Calculated properties

Calculations on Pd2Ga on CdZnTe2(110) with r2SCAN yield an interface energy of 0.91 J/m².
Calculations on NbZn3 on 4H-SiC(0001) with r2SCAN yield an interface energy of 1.72 J/m².
With r2SCAN, we obtain for Sr on Ge(100) an interface energy of -1.69 J/m².
With r2SCAN, we obtain for Pd3B on Ga2AsSb(001) an interface energy of -0.06 J/m².
With r2SCAN, we obtain for Mg2Y on Cd2SeTe(001) an interface energy of -1.51 J/m².
With r2SCAN, we obtain for La5Si3 on Si(100), with interfacial In an interface energy of 0.12 J/m².
With r2SCAN, we obtain for In on AlGaAs2(001) an interface energy of 0.27 J/m².
With r2SCAN, we obtain for Ni2Si on Si(100), with interfacial Bi an interface energy of 1.28 J/m².
With r2SCAN, we obtain for ScGa2 on AlAs(001) an interface energy of 0.56 J/m².
With r2SCAN, we obtain for IrSi on InP(110) an interface energy of 1.18 J/m².
Calculations on LaRh2 on AlGaN2(000-1) with r2SCAN yield an interface energy of 1.33 J/m².
With r2SCAN, we obtain for PtSi on Si(111), with segregated Al an interface energy of 0.56 J/m².
With r2SCAN, we obtain for Hf5Ga3 on ZnO(000-1) an interface energy of -4.03 J/m².
Calculations on TiSi2 on Ge(111) with r2SCAN yield an interface energy of 1.51 J/m².
With r2SCAN, we obtain for Cu on O-terminated diamond(111) an interface energy of -0.79 J/m².
With r2SCAN, we obtain for HfIr3 on InAs(110) an interface energy of 1.15 J/m².
Calculations on Be on Ge(111) with r2SCAN yield an interface energy of 1.32 J/m².
Calculations on VPt2 on SiGe(100) with r2SCAN yield an interface energy of -0.32 J/m².
Calculations on V2Ga5 on SiGe(110) with r2SCAN yield an interface energy of 0.88 J/m².
Calculations on PdCoO2 on Ge(100) with r2SCAN yield an interface energy of -1.62 J/m².
Calculations on Zr3Cu4Si2 on ZnO(10-10) with r2SCAN yield an interface energy of -3.86 J/m².
Calculations on Nb on Ga2AsP(110) with r2SCAN yield an interface energy of 0.13 J/m².
With r2SCAN, we obtain for ScIr on GaAs(110) an interface energy of 0.57 J/m².
Calculations on ErSi on Si(110), with interfacial As with r2SCAN yield an interface energy of 0.79 J/m².
With r2SCAN, we obtain for Ca5Ge3 on SiGe(100) an interface energy of 0.16 J/m².
With r2SCAN, we obtain for LaSi on Si(100), with interfacial Li an interface energy of 0.38 J/m².
With r2SCAN, we obtain for V2B3 on Ge(111) an interface energy of 1.75 J/m².
Calculations on ZrOs on AlGaN2(000-1) with r2SCAN yield an interface energy of 1.34 J/m².
With r2SCAN, we obtain for ZrMo2 on O-terminated diamond(110) an interface energy of -2.44 J/m².
Calculations on Er3Si5 on Si(111), with interfacial F with r2SCAN yield an interface energy of -1.55 J/m².
With r2SCAN, we obtain for WC on SiGe(110) an interface energy of 2.01 J/m².
Calculations on Er on AlP(110) with r2SCAN yield an interface energy of -1.51 J/m².